DFT results

RhPtGe [F-43m], neutral Pt-on-Rh antisite, 24-atom cell, from the pure elements
functional: rev-vdW-DF2
remark: doubtful: it includes the strain energy of another functional's geometry
formation energy: 0.08 eV

Sr₂Pt₃AuGe₄ [P4̄m2], neutral platinum-site vacancy (VPt) (5-fold site), 30-atom supercell, elemental reference states
functional: HSE
remark: doubtful: it includes the strain energy of another functional's geometry
formation energy: 2.60 eV

SnSi₃C [R3m], neutral silicon-site vacancy (VSi) (site 6 of 6), 40-atom supercell, elemental reference states
functional: r²SCAN
formation energy: -0.63 eV

InGa₆As₅Sb₂ [Imm2], neutral gallium-site vacancy (VGa) (site 5 of 6), 28-atom supercell, elemental reference states
functional: PET-MAD-S 1.6 (machine-learned potential)
formation energy: 2.15 eV

Ca₃InO [Pm3̄m], neutral indium-site vacancy (VIn), 35-atom supercell, elemental reference states
functional: GAM
remark: doubtful: it includes the strain energy of another functional's geometry
formation energy: 1.78 eV

Y₃AgGa₁₂ [P4/mmm], neutral yttrium-site vacancy (VY) (site 1 of 2), 32-atom supercell, elemental reference states
functional: r2SCAN+SOC
remark: doubtful: it includes the strain energy of another functional's geometry
formation energy: 3.21 eV

Y₅Ir₂Pb [Fmmm], neutral yttrium-site vacancy (VY) (site 2 of 3), 32-atom supercell, elemental reference states
functional: GGA-PBEsol
formation energy: 2.49 eV

Hg₇ZnSe₃Te₅ [Cm], neutral mercury-site vacancy (VHg) (site 4 of 7), 48-atom supercell, elemental reference states
functional: PBEsol+D3
remark: doubtful: it includes the strain energy of another functional's geometry
formation energy: 1.62 eV

double perovskite Ba$_{2}$UZnO$_{6}$, neutral U antisite on the Zn site, 40-atom supercell, referenced to the pure elements
functional: MACE-MPA-0+D3(BJ) (machine-learned potential)
formation energy: -4.63 eV

VS₂N₃Cl₂ [P1̄], neutral nitrogen-site vacancy (v_{N}) (next to 1 S and 1 V), 32-atom supercell, elemental reference states
functional: r²SCAN
remark: doubtful: it includes the strain energy of another functional's geometry
formation energy: -0.36 eV

Ba₂Pt₃Zn₆ [P31m], neutral interstitial hydrogen atom (Hᵢ), 33-atom supercell, elemental reference states
functional: GGA-PBEsol
formation energy: -0.32 eV

BaSrAl₄O₈ [P3̄1m], neutral oxygen-site vacancy (VO) (4-fold site), 42-atom supercell, elemental reference states
functional: GGA-PBEsol
formation energy: 6.19 eV

Pt3TeS4Se, neutral Te-on-Se antisite in a sheet, 36-atom cell, from the pure elements
functional: MACE-MPA-0 (machine-learned potential)
formation energy: -0.02 eV

In₂Ga₃As₄Sb [Cm], neutral gallium-site vacancy (VGa) (next to 2 As and 2 Sb), 30-atom supercell, elemental reference states
functional: SevenNet-0 (machine-learned potential)
formation energy: 1.44 eV

Nb₃C₂ [R3̄c], neutral interstitial hydrogen atom (Hᵢ), C-rich environment, 40 atoms per supercell
functional: MACE-MPA-0 (machine-learned potential)
formation energy: -0.37 eV

HfTaSSe₃ [P3m1], neutral interstitial sulfur (Sᵢ), 24-atom supercell, elemental reference states
functional: DFT-LDA
remark: doubtful: it includes the strain energy of another functional's geometry
formation energy: 0.03 eV